{"compound": "ScAg₂Zn", "space_group": "Cmcm", "method": "DFT (PBEsol)", "DOS within ~0.2 eV of E_F [states/eV per atom]": 0.587}
{"compound": "Mg₃Au₂In(101)", "space_group": "P4/mmm", "system": "slab thickness = 6.3 Å", "method": "DFT (PBEsol)", "DOS within ~0.2 eV of E_F [states/eV per atom]": 0.463}